First-principles data

- α-Mg₂SiO₄: HSE06, without spin-orbit coupling calculated absorber energy bandgap (Eg) in the photodiode 6.70 eV
- ZnTe in P63mc: an optimally tuned hybrid (PBE-based) tuned short-range Hartree–Fock exchange fraction 35.5 %, spread of the Wannier function used for tuning 3.70 Å²